Computed values

At the r2SCAN+rVV10 level, HfO2:C (Pca2₁, C on 3.12% of cation sites) (stress-free, one quasi-random Hf31CO64 cell) shows an effective coordination number of C of 3.0, a mean bond length of C of 1.289 Å, an effective coordination number of Hf of 6.7, a mean bond length of Hf of 2.129 Å, an effective coordination number of O of 3.3 and a mean bond length of O of 2.086 Å.